DFT results

Task: estimate the PET-OMat-S (machine-learned potential) result for orthorhombic RuNiGe$_2$ (space group Pmc2$_1$) ((001) plane strained biaxially by -1.2%).
Answer: V/N 14.2 A^3/atom

Task: estimate the GGA-PBE result for monoclinic Pt$_3$Cd$_3$SnSb (space group Pm) (ε$_{biax}$ = +2% in the (100) plane, all other strains zero).
Answer: strain energy 8.066 meV atom⁻¹ and mean biaxial stress (tension positive) 3.099 GPa

Q: What does GGA-PBE give for tetragonal AlSiGeTaO$_8$ (space group I$\bar{4}$m2) (ε$_{biax}$ = +1% in the (001) plane, all other strains zero)?
A: The theoretical E$_g$ is 3.56 eV.

Task: estimate the PET-OMAD-S (machine-learned potential) result for trigonal In$_3$P$_2$As (space group P3m1).
Answer: V/N 26.3 A^3/atom

Q: What does r2SCAN+rVV10 give for monoclinic AlBN$_2$ (space group C2/m)?
A: The theoretical E$_g$ is 3.42 eV.

Q: What does GGA-PBEsol give for monoclinic TiMoN (space group C2)?
A: The E$_f$ is -0.98 eV per atom.

Q: What does rigid-ion Morse (force field) give for monoclinic SnSi$_3$O$_8$ (space group C2)?
A: The V/N is 14.8 A^3/atom.

Q: What does PBE+D3(BJ) give for SrPbAsI (space group Pmm2)?
A: The V/N is 45.2 A^3/atom.

Task: estimate the rVV10 result for rhombohedral PbSiSb$_2$ (space group R3m) (pressurized to 2 GPa).
Answer: V/N 30.3 A^3/atom

Task: estimate the LDA result for trigonal Bi$_4$NI (space group P3m1).
Answer: V/N 27.7 A^3/atom

Q: What does HSE06@PBE give for a sheet of Ge4SSeTe2 (+1.6% biaxial strain in its plane)?
A: The theoretical direct gap E$_g$,dir is 1.252 eV.

Task: estimate the GGA-PBE result for orthorhombic PbHgSeTe (space group Pmm2).
Answer: V/N 39.0 A^3/atom